{"formula": "yttrium zinc carbide (Y3ZnC)", "sg": "Cmcm, no. 63", "xc": "r²SCAN", "largest atom-resolved magnetic moment [Bohr magnetons]": 0.12, "volume magnetization μ0M [T]": 0.08, "modulus of the electron spin polarization P(EF) [%]": 16}
{"formula": "Cs2TeSe4", "sg": "Cmcm, no. 63", "xc": "r²SCAN", "high-frequency dielectric constant ε∞ (r2SCAN)": 6.55}
{"formula": "rubidium copper scandium bromide (Rb2CuScBr6)", "sg": "Fm-3m, no. 225", "xc": "r²SCAN", "net spin moment [μB per atom]": 0.00}
{"formula": "bismuth protactinium oxide (BiPaO4)", "sg": "I41/amd, no. 141", "xc": "r²SCAN", "remark": "without LO-TO splitting", "highest-frequency Γ mode without LO–TO splitting [1/cm]": 633}